Calculated properties

Calculations on Cs2CaCl2I2 in I4/mmm with OFR2 yield a formation energy of -2.15 eV/atom.
Calculations on BiCd2O6Sb in #148 with SevenNet-0 (machine-learned potential) yield a formation energy of -1.27 eV/atom.
Calculations on TiZrC in R-3m with HSE yield a formation energy of -0.72 eV/atom.
With MACE-MPA-0 (machine-learned potential), we obtain for ordered Ac2NOBr0.5Cl0.5 in #8 a formation energy of -2.44 eV/atom.
Calculations on BeMgP4Pb2 in #82 with WC (remark: doubtful: it includes the strain energy of another functional's geometry) yield a formation energy of -0.06 eV/atom.
With GGA-PBEsol, we obtain for Ag2BGaS4 in #82 a formation energy of -0.41 eV/atom.
Calculations on AsLiRhY in #216 with r²SCAN yield a formation energy of -0.88 eV/atom.
Calculations on ordered ZnS0.75Se0.25 in #31 with PET-OMat-S (machine-learned potential) yield a formation energy of -0.79 eV/atom.
Calculations on HgTe3Zn2 in #5 with r²SCAN yield a formation energy of -0.32 eV/atom.
With r²SCAN, we obtain for Cd4In6O12Te in #217 a formation energy of -1.38 eV/atom.
Calculations on MgNbPd6 in #123 with HSE yield a formation energy of -0.66 eV/atom.
With HSE, we obtain for CsAuHgTe2 in Cmme a formation energy of -0.58 eV/atom.
With AM05, we obtain for AsK2O8PSr2 in #38 (remark: doubtful: it includes the strain energy of another functional's geometry) a formation energy of -2.31 eV/atom.
Calculations on ordered Al0.5Ga0.5P0.5As0.25Sb0.25 in #25 with LDA yield a formation energy of -0.37 eV/atom.
With GGA-PBEsol, we obtain for Pb7SSe5Te in #160 a formation energy of -0.52 eV/atom.
In experiments on MgWO4 (P2/c), the formation enthalpy is -1516 kJ/mol (298 K). Calculations on MgWO4 in P21/c with r²SCAN (remark: doubtful: two programs disagree under PBEsol) yield a formation energy of -2.55 eV/atom.